Computed values

At the HSE06 level, KHg4As3 (P4/mmm) shows a calculated band gap of 0.00 eV.